Computed values

Within PBEsol, Ti diffusion along the Σ3 (111)[1-10] symmetric tilt grain boundary in fcc Cu (remark: the same calculation in r2SCAN missed its lab check) is found to have a migration barrier of the Ti_Cu–V_Cu complex in the [1-10] direction of 0.75 eV and a migration barrier of the Ti_Cu–V_Cu complex in the [11-2] direction of 0.75 eV.